DFT results

Formula	Space group	System	Theory	Remark	Result
wurtzite AlN	P63mc	O on N's site next to interstitial H, net spin 0 μB at charge +2 and 1 μB at charge +1, in a metastable form at charge +2	HISS	one charge is never the lowest (negative U); the pair isn't bound at some charges; the carrier changes its orbital on the way; one vibration describes it poorly; such barriers missed their lab check, and real ones can be far lower	Eb,p (classical, CC diagram, q = +1 before capture) 0.01 eV
4H-silicon carbide	-	Sc_{Si}-Cᵢ complex, Si_k site, net magnetic moment 0 μB when the charge is +1 and 1 μB when it is 0	DD-r²SCAN	from an extrapolated curve; such barriers missed their lab check, and real ones can be far lower	electron capture barrier Eb (classical, CCD, initial charge state q = +1) 0.57 eV; Eb,p (classical, CC diagram, q = 0 before capture) 0.38 eV
HZO	No. 7	Sb_{Hf} center, spin magnetic moments of 0 and 1 μB in charge states -3 and -4, respectively, metastable in charge state -4	HISS	one charge is never the lowest (negative U); the same atoms are lower as another defect; from an extrapolated curve; such barriers missed their lab check, and real ones can be far lower	electron capture barrier Eb (classical, CCD, initial charge state q = -3) 0.31 eV; Marcus barrier for conduction-band electron capture by the -3 charge state 0.30 eV
monoclinic hafnia	-	Wᵢ center, total spin moment of 1 μB in the +1 charge state and 0 μB in the 0 charge state	r2SCAN	the spin is unsure; the host also self-traps holes; such barriers missed their lab check, and real ones can be far lower	Eb,p (classical, CC diagram, q = 0 before capture) 2.17 eV; non-radiative hole-capture barrier by Marcus theory, starting from charge state 0 2.49 eV
MgO	Fm-3m	Au on Mg's site, net spin 2 μB at charge +1 and 1 μB at charge 0	HISS	the spin is unsure; the carrier changes its orbital on the way; from an extrapolated curve; such barriers missed their lab check, and real ones can be far lower	electron capture barrier Eb (classical, CCD, initial charge state q = +1) 2.13 eV
β-Ga2O3	C2/m	Be on Ga's site next to a vacancy of O, on the Ga site with 6 O neighbours at a mean 2.00 Å and the O site with 3 Ga neighbours at a mean 1.87 Å, net spin 1 μB at charge 0 and 0 μB at charge -1, in a metastable form at charge 0	HSE06	one charge is never the lowest (negative U); the host also self-traps holes; from an extrapolated curve; such barriers missed their lab check, and real ones can be far lower	Eb,p (classical, CC diagram, q = -1 before capture) 0.36 eV
sinoite (disilicon dinitride oxide)	-	O_{N} center, total spin moment of 0 μB in the +1 charge state and 1 μB in the 0 charge state	HSE06	one charge is never the lowest (negative U); one vibration describes it poorly; from an extrapolated curve; such barriers missed their lab check, and real ones can be far lower	electron capture barrier Eb (classical, CCD, initial charge state q = +1) 0.35 eV; Marcus barrier for conduction-band electron capture by the +1 charge state 0.12 eV; non-radiative hole-capture barrier by Marcus theory, starting from charge state 0 0.18 eV
rutile TiO2	P42/mnm	Hg on Ti's site, net spin 1 μB at charge -1 and 0 μB at charge -2	HSE06	one charge is never the lowest (negative U); depends on the cell's size; the host also self-traps holes; such barriers missed their lab check, and real ones can be far lower	Eb,p (classical, CC diagram, q = -2 before capture) 0.00 eV; non-radiative hole-capture barrier by Marcus theory, starting from charge state -2 0.01 eV
hexagonal lanthana	-	C_{La} center, spin magnetic moments of 0 and 1 μB in charge states -1 and -2, respectively, metastable in charge state -1	r2SCAN	it has rearranged away from the named sites; one charge is never the lowest (negative U); the same atoms are lower as another defect; the host also self-traps holes; such barriers missed their lab check, and real ones can be far lower	Eb,p (classical, CC diagram, q = -2 before capture) 1.15 eV
bixbyite In2O3	Ia-3	Zn on In's site next to interstitial H, on the In site with 6 O neighbours at a mean 2.19 Å, net spin 1 μB at charge +1 and 0 μB at charge 0, in a metastable form at charge +1	r2SCAN	such barriers missed their lab check, and real ones can be far lower	electron capture barrier Eb (classical, CCD, initial charge state q = +1) 0.48 eV
CuAu-I ordered InGaAs₂	No. 115	Au_{Ga} center, total spin moment of 0 μB in the 0 charge state and 1 μB in the -1 charge state	HISS	the spin is unsure; such barriers missed their lab check, and real ones can be far lower	electron capture barrier Eb (classical, CCD, initial charge state q = 0) 0.57 eV; Marcus barrier for conduction-band electron capture by the 0 charge state 0.65 eV; non-radiative hole-capture barrier by Marcus theory, starting from charge state -1 0.17 eV
tetragonal STO	No. 140	Co_{Ti} center, spin magnetic moments of 3 and 4 μB in charge states 0 and -1, respectively, metastable in charge state 0	r2SCAN	a lower electronic state was found; the spin is unsure; depends on the cell's size; may include a distortion of the host itself; such barriers missed their lab check, and real ones can be far lower	electron capture barrier Eb (classical, CCD, initial charge state q = 0) 0.06 eV; Marcus barrier for conduction-band electron capture by the 0 charge state 0.07 eV; Eb,p (classical, CC diagram, q = -1 before capture) 0.03 eV; non-radiative hole-capture barrier by Marcus theory, starting from charge state -1 0.03 eV
β-silicon nitride	No. 176	C_{N}-Hᵢ complex, 3-fold Si-coordinated N site, mean distance 1.74 Å, total magnetic moment 1 μB for q = -1 and 0 μB for q = -2, metastable configuration for q = -2	HSE06	one charge is never the lowest (negative U); the pair isn't bound at some charges; such barriers missed their lab check, and real ones can be far lower	electron capture barrier Eb (classical, CCD, initial charge state q = -1) 0.25 eV; Marcus barrier for conduction-band electron capture by the -1 charge state 0.23 eV; non-radiative hole-capture barrier by Marcus theory, starting from charge state -2 2.05 eV
IGZO	No. 10	V_{In}-Hᵢ complex, ordered cation arrangement, at the In site with 6 O nearest neighbours, mean distance 2.19 Å, net magnetization 2 μB in charge state +2 and 1 μB in charge state +1	HSE06	the same atoms are lower as another defect; one vibration describes it poorly; such barriers missed their lab check, and real ones can be far lower	electron capture barrier Eb (classical, CCD, initial charge state q = +2) 0.02 eV; Eb,p (classical, CC diagram, q = +1 before capture) 0.17 eV
zinc-blende GaP	F-43m	Zr on Ga's site, net spin 1 μB at charge 0 and 2 μB at charge -1	HISS	such barriers missed their lab check, and real ones can be far lower	electron capture barrier Eb (classical, CCD, initial charge state q = 0) 0.14 eV; Marcus barrier for conduction-band electron capture by the 0 charge state 0.13 eV
alpha-aluminum oxide	No. 167	C_{O}-V_{O} complex, total spin moment of 0 μB in the 0 charge state and 1 μB in the -1 charge state	r2SCAN	a lower electronic state was found; such barriers missed their lab check, and real ones can be far lower	electron capture barrier Eb (classical, CCD, initial charge state q = 0) 0.49 eV; Marcus barrier for conduction-band electron capture by the 0 charge state 0.51 eV; non-radiative hole-capture barrier by Marcus theory, starting from charge state -1 1.40 eV